DFT results

According to DFT-PBEsol, the (10-10) surface of HfPo (P63/mmc) (6.4 Å film) (remark: doubtful: the cells may differ in a second way, such as a distortion that only some of them made, so their differences needn't come from the stated change) has an E_vac − EF of 3.72 eV.
According to r2SCAN+rVV10, fluorite-type AuGa₂(111) (7.0 Å thick) has an E_vac − EF of 4.31 eV.
According to DFT (LDA), an isolated sheet of ordered Hf₀.₅Zr₀.₅STe (No. 10) (3 monolayers) has an E_vac − EF of 5.33 eV.
According to WC, NiGe₄(001) (No. 125) (10.4 Å thick) has an E_vac − EF of 4.47 eV.